| Formula | Symmetry | Method | Remark | ΔEf [eV per atom] |
|---|---|---|---|---|
| monoclinic Se3 Te3 Ti1 Zr2 | Cm, monoclinic | LDA | doubtful: it includes the strain energy of another functional's geometry | -1.03 |
| rhombohedral Cd3 Mg1 Se1 Te3 | R3m, rhombohedral | SCAN | - | -0.67 |